r2SCAN+rVV10 gives the As_S defect in a sheet of SnSSe (1 in 12) a net μ_spin per cell of 1 μ_B and a largest local magnetic moment (spin contribution) of 0.411 μ_B. HSE06 gives the Zn_Ag defect in Ag2HgGeSe2Te2 [C2] (1 in 8) a theoretical largest E_g near the Fermi energy of 0.263 eV and a theoretical electronic gap between occupied and empty levels of 0.000 eV. r2SCAN+SOC gives the Lu_Sc defect in ScCu6Si2 [P4/mmm] (1 in 4) a density of states within about 0.4 eV of the Fermi energy of 0.323 states/eV per atom. HSE06 gives the In_Cd defect in K2CdAsH [P2_1/m] (1 in 8) (remark: doubtful: the cells may be in different spin or electronic states, so their differences needn't come from the stated change) a theoretical largest E_g near the Fermi energy of 1.523 eV. r²SCAN gives Ca4Ag2Ga [R-3m] a formation energy per atom of -0.29 eV per atom. HISS gives a (10-10)-oriented IrPd2Te6 surface [P-31m] (18.5 Å film) a density of states within about 0.2 eV of the Fermi energy of 0.284 states/eV per atom. rev-vdW-DF2 gives a neutral O vacancy (next to 3 Mo) in WMoO4 [P-6m2] (under +2% of biaxial strain in the (0001) plane, 24-atom cell) an average outward displacement of the defect's nearest neighbors of 0.000 Å and a maximum displacement of a host atom from its unrelaxed position of 0.055 Å. LDA gives the V_Be× defect in BeZnS2 [I-42d] (32-atom cell, from the pure elements) (remark: doubtful: it includes the strain energy of another functional's geometry) a formation energy E_f of 4.68 eV.